low-density amorphous InGaZnO$_{4}$ (4.75 g/cm³), In atom (bonded to 5 O at 2.04 to 2.29 Å), defect-free, quenched sample 7; HSE06 on r2SCAN geometries (remark: such values missed their lab check, which had only other elements; a learned potential made the glass; the sign means little, as η is near 1); ¹¹⁵In quadrupolar coupling constant C_Q: 169 MHz